According to ωB97M-V/SMD//B3LYP-D4, the intermediate in the aqueous cleavage of the In-As bond of In(OH)2(H2O)-AsH2 (a cluster model of InAs) by OH⁻ (4 further explicit waters, etchant at 1 mol/L, hydrolysis; at this point: with the bond broken and no new group other than water on the metal) has an In(central)–As(leaving) Wiberg index of 0.03, a central In atomic charge (IAO) of 1.54 e and an IAO charge on the leaving As of -0.64 e.